Compound	Space group	Case	Functional	Remark	Result
Ca2AuP	R3m	-	N12	-	elastic constant C33 58.73 GPa; elastic constant C44 17.62 GPa; Poisson's ratio (Hill average) 0.294; longitudinal speed of sound in a polycrystal 3.627 km/s; transverse speed of sound in a polycrystal 1.958 km/s; elastic Debye temperature 219.6 K
Ti2Fe2Co2AlGa	P-4m2	on the lattice of Ti2Fe2Ir2AlGa	PBEsol	-	elastic constant C33 263.8 GPa; elastic constant C44 97.44 GPa; Poisson's ratio (Hill average) 0.207; longitudinal speed of sound in a polycrystal 6.249 km/s; transverse speed of sound in a polycrystal 3.798 km/s; elastic Debye temperature 531.5 K
Ti$_4$Si$_2$CN	No. 164	-	HSE12s	-	elastic constant C33 404.4 GPa; elastic constant C44 168.0 GPa; Poisson's ratio (Hill average) 0.211; longitudinal speed of sound in a polycrystal 9.188 km/s; transverse speed of sound in a polycrystal 5.558 km/s; elastic Debye temperature 792.8 K
Mg$_3$Be$_2$SSe$_4$	No. 119	-	PBEsol	-	elastic constant C33 96.83 GPa; elastic constant C44 21.70 GPa; Poisson's ratio (Hill average) 0.337; longitudinal speed of sound in a polycrystal 5.142 km/s; transverse speed of sound in a polycrystal 2.547 km/s; elastic Debye temperature 306.5 K
LiSc$_4$Ru$_2$ intermetallic	No. 166	-	HSE06	-	elastic constant C33 132.6 GPa; elastic constant C44 35.72 GPa; Poisson's ratio (Hill average) 0.390; longitudinal speed of sound in a polycrystal 5.036 km/s; transverse speed of sound in a polycrystal 2.140 km/s; elastic Debye temperature 270.6 K
platinum aluminum germanide (Pt$_5$AlGe)	No. 123	constrained to the Pt$_5$InGe lattice	PBEsol	-	elastic constant C33 239.6 GPa; elastic constant C44 80.00 GPa; Poisson's ratio (Hill average) 0.324; longitudinal speed of sound in a polycrystal 4.107 km/s; transverse speed of sound in a polycrystal 2.094 km/s; elastic Debye temperature 276.5 K
MgZrCuRh intermetallic	No. 111	-	r2SCAN	-	elastic constant C33 166.7 GPa; elastic constant C44 47.17 GPa; Poisson's ratio (Hill average) 0.344; longitudinal speed of sound in a polycrystal 4.986 km/s; transverse speed of sound in a polycrystal 2.432 km/s; elastic Debye temperature 320.3 K
lanthanum indium gallium nitride (La$_4$InGaN$_2$)	No. 187	-	r2SCAN	-	elastic constant C33 103.8 GPa; elastic constant C44 18.69 GPa; Poisson's ratio (Hill average) 0.412; longitudinal speed of sound in a polycrystal 3.539 km/s; transverse speed of sound in a polycrystal 1.367 km/s; elastic Debye temperature 157.6 K
Co$_3$Zn$_4$ intermetallic	No. 166	-	PBEsol	doubtful: the cells may differ in a second way, such as a distortion that only some of them made, so their differences needn't come from the stated change	elastic constant C33 261.7 GPa; elastic constant C44 30.54 GPa
MoTaSi$_2$C$_4$	No. 156	-	PBEsol	-	elastic constant C33 400.5 GPa; elastic constant C44 45.82 GPa; Poisson's ratio (Hill average) 0.330; longitudinal speed of sound in a polycrystal 6.957 km/s; transverse speed of sound in a polycrystal 3.503 km/s; elastic Debye temperature 513.1 K
Nb$_3$Ag intermetallic	No. 129	-	PBEsol	-	elastic constant C33 234.8 GPa; elastic constant C44 20.64 GPa; Poisson's ratio (Hill average) 0.396; longitudinal speed of sound in a polycrystal 4.879 km/s; transverse speed of sound in a polycrystal 2.021 km/s; elastic Debye temperature 263.0 K
HgAsP	No. 156	-	vdW-DF3-opt1	-	elastic constant C33 13.13 GPa; elastic constant C44 3.03 GPa; Poisson's ratio (Hill average) 0.288
δ-Al$_3$Ni$_2$	-	-	HSE06	-	elastic constant C33 308.1 GPa; elastic constant C44 98.24 GPa; Poisson's ratio (Hill average) 0.222; longitudinal speed of sound in a polycrystal 7.481 km/s; transverse speed of sound in a polycrystal 4.474 km/s; elastic Debye temperature 618.9 K
Hf$_6$N$_6$TeS$_2$	No. 162	-	PBEsol	-	elastic constant C33 269.1 GPa; elastic constant C44 95.04 GPa; Poisson's ratio (Hill average) 0.287; longitudinal speed of sound in a polycrystal 5.239 km/s; transverse speed of sound in a polycrystal 2.864 km/s; elastic Debye temperature 388.0 K
potassium hexafluorobismuthate	R-3, rhombohedral	-	PBEsol	-	elastic constant C33 24.35 GPa; elastic constant C44 5.53 GPa; Poisson's ratio (Hill average) 0.288; longitudinal speed of sound in a polycrystal 2.183 km/s; transverse speed of sound in a polycrystal 1.190 km/s; elastic Debye temperature 156.1 K
TiW$_2$Al$_2$ intermetallic	No. 127	-	HSE06	-	elastic constant C33 348.0 GPa; elastic constant C44 146.4 GPa; Poisson's ratio (Hill average) 0.234; longitudinal speed of sound in a polycrystal 6.023 km/s; transverse speed of sound in a polycrystal 3.549 km/s; elastic Debye temperature 472.0 K
titanium gallium bromide (TiGaBr$_6$)	No. 148	-	HSE06	-	elastic constant C33 56.59 GPa; elastic constant C44 22.43 GPa; Poisson's ratio (Hill average) 0.162; longitudinal speed of sound in a polycrystal 3.179 km/s; transverse speed of sound in a polycrystal 2.019 km/s; elastic Debye temperature 218.9 K
molybdenum chromium aluminum carbide (MoCr$_3$Al$_2$C$_2$)	No. 156	-	r2SCAN	-	elastic constant C33 376.3 GPa; elastic constant C44 149.2 GPa; Poisson's ratio (Hill average) 0.216; longitudinal speed of sound in a polycrystal 8.158 km/s; transverse speed of sound in a polycrystal 4.911 km/s; elastic Debye temperature 716.2 K
LaTlSeTe	P-6m2	on the lattice of YTlSeTe	PBEsol	-	elastic constant C33 88.96 GPa; elastic constant C44 33.83 GPa; Poisson's ratio (Hill average) 0.317; longitudinal speed of sound in a polycrystal 3.304 km/s; transverse speed of sound in a polycrystal 1.710 km/s; elastic Debye temperature 182.9 K
MoAl$_5$ intermetallic	No. 155	-	HSEsol	-	elastic constant C33 302.6 GPa; elastic constant C44 109.2 GPa; Poisson's ratio (Hill average) 0.202; longitudinal speed of sound in a polycrystal 7.893 km/s; transverse speed of sound in a polycrystal 4.823 km/s; elastic Debye temperature 643.5 K
VRh6In	P4/mmm	-	r2SCAN	-	elastic constant C33 330.2 GPa; elastic constant C44 132.1 GPa; Poisson's ratio (Hill average) 0.297; longitudinal speed of sound in a polycrystal 5.832 km/s; transverse speed of sound in a polycrystal 3.135 km/s; elastic Debye temperature 429.7 K
silver iridium bromide (Ag$_2$IrBr$_6$)	No. 148	-	rVV10	-	elastic constant C33 30.08 GPa; elastic constant C44 8.49 GPa; Poisson's ratio (Hill average) 0.337
CuRb$_5$O$_2$Te	No. 123	constrained to the Cs$_5$CuO$_2$Te lattice	r2SCAN	-	elastic constant C33 20.51 GPa; elastic constant C44 5.90 GPa; Poisson's ratio (Hill average) 0.233; longitudinal speed of sound in a polycrystal 2.480 km/s; transverse speed of sound in a polycrystal 1.464 km/s; elastic Debye temperature 143.6 K
Cu$_7$Pb intermetallic	No. 139	-	HISS	doubtful: it relaxed to a cell whose proportions differ from the given one's by over 8%	elastic constant C33 107.1 GPa; elastic constant C44 58.38 GPa; Poisson's ratio (Hill average) 0.417; longitudinal speed of sound in a polycrystal 3.630 km/s; transverse speed of sound in a polycrystal 1.373 km/s; elastic Debye temperature 194.1 K